Computed values

According to r2SCAN, Mg(BF4)I in C2/c has a decomposition energy ΔE<sub>d</sub> (compound minus competing phases) of 57 meV per atom.
At the r2SCAN level, MoTcFeB2 in Cmmm shows a decomposition energy ΔE<sub>d</sub> (compound minus competing phases) of -4 meV per atom and a density of states at the Fermi energy of 0.38 per eV per atom.
At the r2SCAN+U level, FeO in P2 shows a decomposition energy ΔE<sub>d</sub> (compound minus competing phases) of 19 meV per atom.
According to r2SCAN+rVV10, B<sub>5</sub>PSe<sub>2</sub>S<sub>2</sub> in P3m1 has a decomposition energy ΔE<sub>d</sub> (compound minus competing phases) of 50 meV per atom.
According to r2SCAN+U, Ba3Fe4MoO12 in C2 has a decomposition energy ΔE<sub>d</sub> (compound minus competing phases) of 23 meV per atom.
At the r2SCAN+rVV10 level, Sn<sub>2</sub>KCsO<sub>3</sub> in R32 shows a decomposition energy ΔE<sub>d</sub> (compound minus competing phases) of 18 meV per atom.
According to PBE, Y3Cu5Be2Si5 in Imm2 has a decomposition energy ΔE<sub>d</sub> (compound minus competing phases) of 36 meV per atom, a cohesive energy (E<sub>coh</sub>) of 4.55 eV per atom and a density of states at the Fermi energy of 0.24 per eV per atom.
According to r2SCAN+U, CrGeO<sub>4</sub> in I4<sub>1</sub>md has a decomposition energy ΔE<sub>d</sub> (compound minus competing phases) of 22 meV per atom.
At the r2SCAN+rVV10 level, NiCuLiF<sub>6</sub> in R-3 shows a decomposition energy ΔE<sub>d</sub> (compound minus competing phases) of 34 meV per atom.
At the r2SCAN+D4 level, BiSbTeS<sub>2</sub> in P2<sub>1</sub>/c shows a decomposition energy ΔE<sub>d</sub> (compound minus competing phases) of 50 meV per atom.
At the r2SCAN level, ULu<sub>2</sub>Ba<sub>2</sub>RaO<sub>9</sub> in P6<sub>3</sub>/mmc shows a decomposition energy ΔE<sub>d</sub> (compound minus competing phases) of 41 meV per atom.
At the r2SCAN level, Ag<sub>2</sub>Lu<sub>2</sub>CaS<sub>5</sub> in Cm shows a decomposition energy ΔE<sub>d</sub> (compound minus competing phases) of 25 meV per atom.
At the r2SCAN+rVV10 level, Mo<sub>3</sub>Sn<sub>2</sub>O<sub>8</sub> in R3m shows a decomposition energy ΔE<sub>d</sub> (compound minus competing phases) of 29 meV per atom.
At the r2SCAN+rVV10 level, BiUTe in I4/mmm shows a decomposition energy ΔE<sub>d</sub> (compound minus competing phases) of 19 meV per atom and a density of states at the Fermi energy of 0.42 per eV per atom.
At the r2SCAN+rVV10 level, PdCs<sub>2</sub>F<sub>4</sub> in P4<sub>2</sub>/mnm shows a decomposition energy ΔE<sub>d</sub> (compound minus competing phases) of 16 meV per atom.
According to r2SCAN+rVV10, tellurium disulfide (TeS<sub>2</sub>) in C2 has a decomposition energy ΔE<sub>d</sub> (compound minus competing phases) of 39 meV per atom.
At the r2SCAN level, KBiTi2O6 in Pmma shows a decomposition energy ΔE<sub>d</sub> (compound minus competing phases) of -20 meV per atom.
At the r2SCAN+rVV10 level, SnMnO<sub>4</sub> in P2/c shows a decomposition energy ΔE<sub>d</sub> (compound minus competing phases) of 43 meV per atom.
At the r2SCAN level, Al<sub>3</sub>BC in Pnma shows a decomposition energy ΔE<sub>d</sub> (compound minus competing phases) of -76 meV per atom.
At the r2SCAN+rVV10 level, PdCdRb<sub>2</sub>Cl<sub>6</sub> in Fm-3m shows a decomposition energy ΔE<sub>d</sub> (compound minus competing phases) of 52 meV per atom.
According to r2SCAN+U, Mn2AlOsO6 in R3 has a decomposition energy ΔE<sub>d</sub> (compound minus competing phases) of 61 meV per atom.
At the r2SCAN+U level, TcFe<sub>2</sub>CoO<sub>6</sub> in R3 shows a decomposition energy ΔE<sub>d</sub> (compound minus competing phases) of 22 meV per atom.
According to r2SCAN+U, Fe<sub>3</sub>ZnO<sub>4</sub> in P4<sub>2</sub>/mmc has a decomposition energy ΔE<sub>d</sub> (compound minus competing phases) of 64 meV per atom.
At the PBE level, Pt<sub>6</sub>Pd<sub>2</sub>Rh in Immm shows a decomposition energy ΔE<sub>d</sub> (compound minus competing phases) of 16 meV per atom.
According to vdW-DF-cx, Pb<sub>2</sub>BaI<sub>6</sub> in R-3 has a decomposition energy ΔE<sub>d</sub> (compound minus competing phases) of 38 meV per atom.
According to r2SCAN, cubic ReO3 in Pm-3m has a decomposition energy ΔE<sub>d</sub> (compound minus competing phases) of -121 meV per atom.
At the optB86b-vdW level, HgPbF<sub>4</sub> in Fddd shows a decomposition energy ΔE<sub>d</sub> (compound minus competing phases) of 5 meV per atom.
According to r2SCAN+rVV10, MnLiH<sub>2</sub>F<sub>6</sub> in P-1 has a decomposition energy ΔE<sub>d</sub> (compound minus competing phases) of 24 meV per atom.
At the r2SCAN+rVV10 level, vanadium(II) fluoride (VF<sub>2</sub>) in P-3m1 shows a decomposition energy ΔE<sub>d</sub> (compound minus competing phases) of 101 meV per atom.
According to r2SCAN+rVV10, CdSrSb<sub>2</sub> in Imm2 has a decomposition energy ΔE<sub>d</sub> (compound minus competing phases) of 4 meV per atom.
According to r2SCAN+rVV10, Sr2Cr(BO3)2 in C2/m has a decomposition energy ΔE<sub>d</sub> (compound minus competing phases) of 49 meV per atom.
According to r2SCAN, MgI<sub>2</sub>O<sub>7</sub> in C2 has a decomposition energy ΔE<sub>d</sub> (compound minus competing phases) of 114 meV per atom.